First-principles data

compound; space group; functional; remark; density [g/cm³]; lab value
La2CoC; Immm; r2SCAN+rVV10; -; 5.96; -
CsDy2Cu3S5; Cmcm; r²SCAN; -; 5.77; -
rhombohedral Zn4InSe5; #160; r2SCAN+rVV10; -; 5.28; -
orthorhombic SiO2 (silicon dioxide); #74; r²SCAN; -; 1.67; SiO2 (hexagonal): density 2650 kg/m³ (298 K)
monoclinic Sc8Fe2Au; #12; r²SCAN; elastically unstable; 4.80; -
orthorhombic CsCeSiS4; #62; r2SCAN+rVV10; -; 3.72; CsCeSiS4 (orthorhombic): density 3.656 g/cm³ (single crystal, X-ray density)
tetragonal Sr2MgIn3Ga4; #115; r²SCAN; -; 5.56; -
orthorhombic P (phosphorus); #53; r2SCAN+rVV10; elastically unstable; 2.46; P (white (cubic), I-43m): density 1.82 g/cm³
Ba2AuZn3Sn4; P-4m2; r²SCAN; -; 7.37; -
orthorhombic La2Ru2Cu; #71; r²SCAN; elastically unstable; 8.61; -
orthorhombic AgAu3Zn2; #65; r²SCAN; elastically unstable; 14.1; -
BaCu2Te2; Fddd; r2SCAN+rVV10; -; 6.43; -
tetragonal LaAg2Sn2; #139; r²SCAN; -; 7.97; -
tetragonal U(P2S6)2; #88; r2SCAN+rVV10; -; 3.02; -
monoclinic ZnAlF5; #15; r²SCAN; -; 3.90; -
orthorhombic Ti2V2Al3; #65; r²SCAN; -; 4.39; -